{"compound": "RbNa2PS4", "space_group": "P-42_1c", "method": "HSE06", "theoretical lowest direct bandgap [eV]": 3.60, "theoretical band gap including spin-orbit coupling [eV]": 3.60}